Calculated properties

* TiCuSn [P63mc]: DFT (r2SCAN) (ρλ)_max (worst transport axis) 73.0 ×10⁻¹⁶ Ω m²
* Ba2PtAs3 [Fmmm]: r²SCAN+rVV10 (ρλ)_max (worst transport axis) 89.7 ×10⁻¹⁶ Ω m²
* Sc2TaRh9 [P4/mmm]: DFT (r2SCAN) (ρλ)_max (worst transport axis) 10.6 ×10⁻¹⁶ Ω m²
* Zr5FeRh2 [Pbam]: DFT (r2SCAN) (ρλ)_max (worst transport axis) 31.3 ×10⁻¹⁶ Ω m²